- AuSn₂ in No. 15, Al_Sn center, 1-in-16 replacement: r2SCAN+D3(BJ)-ATM substitution energy E_sub 0.1 eV
- Ca₂MgZn₄Al₃ in No. 21, Si_Al center (5-fold site), 1-in-9 replacement: DFT-r2SCAN density of states within about 0.4 eV of the Fermi energy 0.380 states/eV per atom
- HfZrTi₂Nb₄Ge₄ in No. 38: DFT-r2SCAN density of states within about 0.4 eV of the Fermi energy 0.529 states/eV per atom, energy of mixing ΔE_mix (reference states: HfTiNb₂Ge₂ and ZrTiNb₂Ge₂, both in space group I4mm) 0.315 meV per atom
- GdAu₂Si₂ in No. 139: BEEF-vdW calculated band-gap energy 0.0 eV
- SnAu (110) surface in No. 221, slab thickness = 14.8 Å: DFT (LDA) (remark: doubtful: it includes the strain energy of another functional's geometry) E_surf 0.6 J/m^2
- UMoN4 in P4/mmm: DFT-HSE06 cell volume per atom 11 Å^3/atom
- TiO (titanium monoxide) in No. 189, Ag_Ti center (3-fold site), 1-in-18 replacement: DFT-r2SCAN substitution energy E_sub 5.1 eV
- HfWSi in Pnma, Cr substituting for W, 1 in 8: LAK (remark: doubtful: it includes the strain energy of another functional's geometry) substitution energy E_sub 0.7 eV
- A15 V₃Pd in No. 223, Fe_Pd center, x_Fe = 25%: DFT-r2SCAN density of states within about 0.4 eV of the Fermi energy 1.066 states/eV per atom
- double perovskite Ca₂CoTeO₆ (010) surface, slab thickness = 11.2 Å: WC (remark: doubtful: it includes the strain energy of another functional's geometry) E_surf 0.8 J/m^2
- Sc₂Fe₃Cu (10-10) surface in No. 194, slab thickness = 8.3 Å: DFT-r2SCAN density of states within about 0.2 eV of the Fermi energy 0.864 states/eV per atom, spin polarisation of the electronic states near the Fermi level -39.88 %, largest on-site spin moment 2.843 Bohr magnetons
- Sc₂ZrPd (110) surface in No. 123, slab thickness = 9.3 Å: DFT-r2SCAN workfunction 3.5 eV
- RhAu₄ in No. 87: DFT-r2SCAN formation enthalpy 0.1 eV/atom
- Al2GeSiO7 in Cc: DFT-HSE06 calculated largest energy gap near the Fermi level 6.297 eV, calculated gap between the highest occupied and lowest unoccupied levels 6.297 eV
- La₂AgBi in No. 123, v_La× center, cell size N_atoms = 32: DFT-HSE06 density of states within about 0.4 eV of the Fermi energy 0.685 states/eV per atom
- HfTiNi₂Cu₂Ga₂ in No. 115, v_Cu× center, cell size N_atoms = 32: DFT-r2SCAN largest displacement of a host atom 0.217 Å
- YNi₂Al₂ (100) surface in No. 139, slab thickness = 4.0 Å: DFT-r2SCAN E_surf 1.5 J/m^2
- ScBi₃Se₆ in No. 11: SOGGA me* 0.26 m₀
- K₂PbSnAs₂ (11-20) surface in No. 156, slab thickness = 4.2 Å: HISS+SOC calculated Eg^dir 1.500 eV
- Ag₇Al in No. 12, Al_Ag× center (next to 12 Ag), cell size N_atoms = 32: DFT-r2SCAN average nearest-neighbor outward relaxation at the defect site -0.027 Å, largest displacement of a host atom 0.037 Å
- AgIn (100) surface in No. 11, slab thickness = 6.5 Å: DFT-HSE06 (remark: doubtful) density of states within about 0.2 eV of the Fermi energy 0.449 states/eV per atom
- Mg2Cd2Se3Te in C2: DFT-r2SCAN length of lattice vector a 13.74 Å, lattice parameter b 6.155 Å, unit cell dimension c 6.153 Å, interaxial angle β in the conventional cell 116.4 deg
- RhB (rhodium monoboride) in No. 194, (10-10) surface plane, slab thickness = 11.6 Å: DFT-r2SCAN density of states within about 0.2 eV of the Fermi energy 0.186 states/eV per atom
- Ca₃Mg₂Au₃ in No. 162, Ca_Au× center, cell size N_atoms = 48: DFT-r2SCAN density of states within about 0.4 eV of the Fermi energy 0.516 states/eV per atom
- Sc₃Ni₂Ga in No. 123: DFT (LDA) density of states within about 0.2 eV of the Fermi energy 0.675 states/eV per atom
- Ce₂SeF₄ (10-11) surface in No. 166, slab thickness = 3.5 Å: DFT-PBEsol E_surf 0.6 J/m^2
- ZrTi₂TaGe₂ in No. 99, Hf_Ti center, 1-in-8 replacement: DFT-HSE06 density of states within about 0.4 eV of the Fermi energy 0.532 states/eV per atom
- CdHg₂SeTe₂ (100) surface in No. 44, slab thickness = 11.3 Å: DFT-r2SCAN valence band maximum below the vacuum level 5.3 eV
- CdZn₃S₃Se (010) surface in No. 8, slab thickness = 3.9 Å: DFT (LDA) valence band maximum below the vacuum level 6.4 eV
- In₂MnZr₂S₆ in No. 12, Cuᵢ× center, relative to the pure elements, supercell of 33 atoms: DFT-HSE06 (remark: not the ground state) E_f 1.1 eV
- rhombohedral BiFeO3 in R3c, Cu substituting for Fe, 1 in 8: DFT-PBEsol net magnetic moment of the simulation cell (spin only) 3 Bohr magnetons, largest on-site spin moment 3.513 Bohr magnetons
- HfSnS₂Se₂ in No. 156, Br_Se center (site 2 of 4), 1-in-16 replacement: optB88-vdW (remark: doubtful: it includes the strain energy of another functional's geometry) substitution energy E_sub -0.7 eV